HSE06 hybrid DFT predicts that a complex of a nitrogen-on-oxygen substitution and lithium at an interstitial site in monoclinic HfO₂ in P2₁/c (remark: some electrons of N_O–Li_i(-2) may be the host's own) has a net spin moment (charge -2) of 0 μB. HSE06 hybrid DFT predicts that a complex of a phosphorus-on-silicon substitution and fluorine at an interstitial site in zinc blende SiGe (long-range-ordered alloy) (remark: P_Si–F_i(+2) can rearrange into a lower defect; shallow levels aren't counted) has a highest stable charge of 2 e. r2SCAN meta-GGA predicts that the (011̄2) BaMgAu₂Zn₂ surface in P3̄m1 (Au termination above BaMgZn₂) has a surface energy of 0.74 J/m². r2SCAN meta-GGA gives the (101) MnP-type ZrTe surface (Te termination above Te and 2 Zr) a work function of 3.75 eV. r2SCAN with HSE06 band edges predicts that antisite gallium on the germanium sublattice in MgGa₂GeN₄ in I4̄2m (defect formation energy minimized over growth conditions) (remark: further charges may be stable) has a formation energy with Fermi level at valence band top (charge +1) of 2.52 eV, a formation energy with Fermi level at valence band top (charge 0) of 1.87 eV and a formation energy with Fermi level at valence band top (charge -1) of 2.69 eV. r2SCAN meta-GGA gives a random alloy of Sr0.5La0.5Al4 in I4/mmm a volume of 21.7 Å³ per atom. r2SCAN+rVV10 with HSE06 band edges gives the arsenic vacancy in K₂Mg₂AsP in P4mm a unpaired electrons (charge +2) of 1, a unpaired electrons (charge +1) of 0.00 and a unpaired electrons (charge 0) of 1. r2SCAN with HSE06 band edges predicts that a nitrogen-on-sulfur substitution in wurtzite-stannite Cu₂MgSiS₄ (2a (0, 0.7, 0.34)) (remark: further charges may be stable) has a zero phonon line (electron capture at charge 0) of 2.30 eV, a relaxation energy (electron capture at charge 0) of 0.21 eV, a mean phonon energy (electron capture at charge 0) of 55 meV, a classical barrier to nonradiative capture (electron capture at charge 0) of 5.17 eV, an emission peak if radiative (electron capture at charge 0) of 2.09 eV and an emission width at 300 K (electron capture at charge 0) of 0.29 eV.